Computed values

| compound | space group | case | theory | remark | result |
|---|---|---|---|---|---|
| adatom on Ru(0001) | - | reaction Ru(HCOO)3* → Ru(HCOO)3(g) at the added Ru atom (originally bonded to 3 Ru), in-plane supercell area: 1.57 nm2 | r²SCAN+rVV10 | not checked against measurements; a state may be metastable; its electronic state is in doubt | desorption energy of the etching product 4.19 eV |
| rutile SnO2 | P42/mnm | Zn on Sn's site next to a vacancy of O, charge 0, atom: O with 2 Sn at 2.00 to 2.02 Å and 1 Zn at 2.10 Å, 2.1 Å from the defect | r²SCAN | - | O Bader charge q (ground state) -1.28 e; Δq_Bader(O) relative to the pristine bulk 0.01 e |
| polar orthorhombic (Pca21) ZrO2 with Ca on 6.25% of the cation sites and W on 6.25% of the cation sites | - | stress-free, one quasi-random Zr28Ca2W2O64 cell, single domain, axis 1 the long one and 3 along the polarization as counted from fluorite | HSE06 | not checked against measurements | stress-form piezoelectric constant (e33) -1.73 C/m2; stress-form piezoelectric constant (e31) -2.91 C/m2; stress-form piezoelectric constant (e32) -2.07 C/m2; stress-form piezoelectric constant (e15) -0.41 C/m2; stress-form piezoelectric constant (e24) 0.62 C/m2 |
| bare wurtzite ZnO(10-10) | - | ordered monolayer of the phosphonic acid C12H27O3P (R-PO(OH)2 → RPO3H* + H*, R = dodecyl, H* on a surface anion), Γ = 3.98 molecules nm⁻², 2/cell | optB88-vdW on rev-vdW-DF2 geometries | not checked against measurements; a proton has passed between the heads, so the equation gives their average form | energy change per molecule on reaction of the gas with the uncoated surface (negative if energy is released) -4.34 eV |
| amorphous In-Ga-Zn oxide (In:Ga:Zn = 1:3:6) | - | O atom (bonded to 1 In, 1 Ga and 2 Zn; 2.59 Å from the defect) at an O vacancy holding one H (charge -1; as H on metal; the missing O was bonded to 1 In, 2 Ga and 1 Zn; nearest metals Ga at 1.7 Å, Ga at 1.7 Å, Zn at 1.9 Å, In at 2.6 Å and Ga at 3.2 Å) | r²SCAN | such values missed their lab check; a learned potential made the glass; metals trap two of the electrons, and in HSE06 such forms are almost never as stable as charge +1 | electric quadrupole coupling constant C_Q of the O-17 nucleus -2.61 MHz; η (EFG) 0.22 |
| the gas-phase abstraction Ru(dmbd)(CO)3 + NH2 → Ru(CH3C(CH2)C(CH2)CH2)(CO)3 + NH3 | - | dmbd: 2,3-dimethylbutadiene | transition-state theory with Eckart tunneling on ωB97M-V//ωB97X-D3(BJ) | not checked against measurements | log₁₀[k∞(100 °C)/(cm³ molec⁻¹ s⁻¹)] -16.7; log₁₀[k∞(200 °C)/(cm³ molec⁻¹ s⁻¹)] -16.1; log₁₀[k∞(300 °C)/(cm³ molec⁻¹ s⁻¹)] -15.7; log₁₀[k∞(400 °C)/(cm³ molec⁻¹ s⁻¹)] -15.3 |
| InGaZnO4 in the amorphous state | - | O atom (neighbours Ga at 1.80 Å (which has 4 O), Zn at 1.86 Å (4 O), In at 2.18 Å (6 O); 2.37 Å from the defect) at interstitial H (charge 0; as H on metal; nearest metals Zn at 1.9 Å, In at 2.7 Å, Ga at 2.9 Å, Ga at 3.2 Å and In at 3.2 Å) | r²SCAN | a learned potential made the glass; the structure isn't a minimum in HSE06; this form is never the stable one in HSE06 | ¹⁷O isotropic hyperfine coupling constant -40.0 MHz; principal value of A(¹⁷O) with the smallest magnitude -15.7 MHz; intermediate-magnitude principal value of the ¹⁷O hyperfine tensor -16.1 MHz; largest-magnitude principal value of the ¹⁷O hyperfine tensor -88.2 MHz |
| gas-phase reaction HCl + SiH3OSiOSiH3 → SiHCl(OSiH3)2 | - | second reactant: a molecular model of a twofold Si, which is a silylene; surface modeled: silica | ωB97X-D3(BJ) | - | reaction entropy change ΔS at 298 K and a pressure of 1 bar -141.6 J/(mol K); ΣZPE(products) − ΣZPE(reactants) 12.6 kJ mol⁻¹ |
| alpha-ThSi2-type lanthanum disilicide | I41/amd | - | r²SCAN + Boltzmann transport | this method missed its lab check | phonon-limited electrical resistivity along a at 673 K 52.6 μΩ cm; ρc(673 K), phonon-limited 55.8 μΩ cm; average electrical resistivity over crystal directions at 673 K, phonon scattering only 53.6 μΩ cm |
| bare Ge(100) p(2×2) surface with tilted dimers | - | Hf atom (in C6H18HfN3; bonded to 3 N, and to 2 Ge of the surface) of the adsorbed product of the step Hf(NMe2)4 → Hf(NMe2)3* + NMe2*, surface coverage 0.78 nm⁻² | PBEsol ΔSCF on r²SCAN+rVV10 geometries | not checked against measurements; the product may have lower forms; less sure, as electrons probably drifted into a level that the hole pulls down; less sure for a transition metal in a compound | Hf 4f7/2 core-level binding energy shift relative to hafnium bonded to 4 nitrogen atoms in gas-phase tetrakis(dimethylamido)hafnium 0.45 eV |
| amorphous 3:1:1 indium-gallium-zinc oxide | - | O atom (bonded to 4 In at 2.06 to 2.51 Å), undefected host, quenched structure no. 3 | LAK on r²SCAN geometries | such values missed their lab check; a learned potential made the glass | electric quadrupole coupling constant C_Q of the O-17 nucleus 2.53 MHz |
| dissociative electron capture by gaseous MoOCl3 to give MoCl3 + O⁻ | - | - | ωB97M-V//ωB97X-D3(BJ) | not checked against measurements; unsure, as CCSD(T) disagrees | minimum energy thermochemically required for the reaction at 0 K 4.34 eV |